formula & symmetry & case & method & remark & result \\
\hline
Mn2FeNi & Pmm2 & at 6 GPa & MACE-MPA-0 (machine-learned potential) & without LO-TO splitting & top zone-centre optical mode 271 cm^-1 \\
RbLiCdO$_2$ & P3m1 & - & r2SCAN meta-GGA & - & ρ 5.071 g cm⁻³; mean nearest-neighbour distance 2.277 Å; unit-cell parameter a 3.538 Å; cell length c 7.153 Å; mean Rb-site bond distance (CN = 9) 2.958 Å \\
CdI2-type HfS$_2$ & - & +3.6% shear, axes [1$\bar{1}$00] and [11$\bar{2}$0] & PET-OMat-S+D3(BJ) (machine-learned potential) & - & strain-induced change in total energy 4.794 meV per atom; shear stress component 2.004 GPa \\
Zn$_2$STe & P3m1 & - & GAM & - & mean atomic volume 25.9 A^3/atom \\
LaYO$_3$ & R$\bar{3}$ & - & r2SCAN meta-GGA & - & heat of formation -3.79 eV/atom \\
NaLuSb$_2$O$_6$ & R3 & - & SevenNet-l3i5 (machine-learned potential) & - & incompressibility 53 GPa \\
Rb$_2$CaCdF$_6$ & Fm$\bar{3}$m & - & rev-vdW-DF2 & - & mean atomic volume 17.9 A^3/atom \\
Ti$_3$Zn$_2$Al & Cmmm & - & SOGGA & - & mean atomic volume 15.0 A^3/atom \\
CuGaSeS & Cc & - & HSE06 hybrid DFT & - & mean atomic volume 20.5 A^3/atom \\
Mg$_4$N$_2$ClI & R$\bar{3}$m & - & WC & doubtful: it includes the strain energy of another functional's geometry & heat of formation -1.02 eV/atom \\
Ta$_6$VCr$_2$Co$_3$ & Immm & - & PBEsol+DMFT & - & largest local d moment surviving at long times in the paramagnet 0.586 μ_B; maximum equal-time d-shell moment 1.783 μ_B; effective mass enhancement 1.642 \\
In3P2Sb & Cm & - & r2SCAN meta-GGA & - & ρ 5.093 g cm⁻³; mean nearest-neighbour distance 2.602 Å; unit-cell parameter a 18.86 Å; b lattice parameter 4.327 Å; cell length c 8.681 Å; cell angle beta (conventional cell) 103.4 ° \\